{"compound": "SnSTe", "system": "sheet, +1% biaxial strain in its plane", "method": "GGA-PBE", "remark": "doubtful", "workfunction [eV]": 5.79}
{"compound": "AgCrSSe", "space_group": "R3m", "method": "PBE+U", "magnetization M [μB per atom]": 0.75}
{"compound": "orthorhombic Pt2SiTa", "space_group": "#26", "system": "+0.75% uniaxial strain along [001]", "method": "r²SCAN", "calculated band-gap energy [eV]": 0.00}
{"compound": "tetragonal GeMgO3", "space_group": "#99", "system": "at 1 GPa", "method": "r²SCAN", "me* [mₑ]": 0.26}
{"compound": "Li8SnO6", "space_group": "P63cm", "method": "LDA", "remark": "without LO-TO splitting", "maximum zone-center phonon frequency (no LO-TO splitting) [cm-1]": 723}
{"compound": "monoclinic HfSSe", "space_group": "#10", "system": "-1% uniaxial strain along [001]", "method": "PBE+D3(BJ)", "E(ε) − E(0) [meV atom⁻¹]": 0.953, "uniaxial stress (tension positive) [GPa]": -1.258}
{"compound": "trigonal Al3InN4", "space_group": "#156", "system": "at 10 GPa", "method": "GGA-PBEsol", "me* [mₑ]": 0.29}
{"compound": "hexagonal Mg4SrTi", "space_group": "#187", "method": "GGA-PBE", "magnetization M [μB per atom]": 0.22}
{"compound": "rhombohedral CNb2Si", "space_group": "#166", "method": "PET-OMat-S (machine-learned potential)", "c44 [GPa]": 26.52, "ν_VRH": 0.404, "longitudinal acoustic velocity (polycrystalline average) [km/s]": 5.913, "S-wave velocity of the polycrystalline material [km/s]": 2.372, "θD from elastic constants [K]": 328.8}
{"compound": "cubic Ge7Si", "space_group": "#215", "system": "+0.8% biaxial strain in the (111) plane", "method": "GFN1-xTB (tight binding)", "remark": "without LO-TO splitting", "maximum zone-center phonon frequency (no LO-TO splitting) [cm-1]": 303}
{"compound": "W2S3Se", "space_group": "Pmc21", "method": "PBE+D3(BJ)", "ΔHf [eV per atom]": -0.85}
{"compound": "YPtBi", "space_group": "F-43m", "method": "PET-OMat-S (machine-learned potential)", "remark": "without LO-TO splitting", "maximum zone-center phonon frequency (no LO-TO splitting) [cm-1]": 153}
{"compound": "rhombohedral Al2PSb", "space_group": "#166", "method": "WC+SOC", "DOS at the Fermi level [states/eV per atom]": 0.369}
{"compound": "orthorhombic Ag2GaInTe4", "space_group": "#42", "system": "+1.2% uniaxial strain along [010]", "method": "LDA", "longest center-to-vertex distance in the In coordination polyhedron [Å]": 2.818, "average strain perpendicular to the loading direction [%]": -0.422}
{"compound": "MoSTe", "system": "ultrathin sheet", "method": "PET-OMat-S (machine-learned potential)", "ΔHf [eV per atom]": -0.53}
{"compound": "orthorhombic AsB4N3", "space_group": "#44", "system": "on the lattice of B4N3P", "method": "PBE+D3(BJ)", "mean nearest-neighbour (NN) spacing [Å]": 1.507, "average nearest-neighbor distance at the 3-coordinate As site [Å]": 1.743}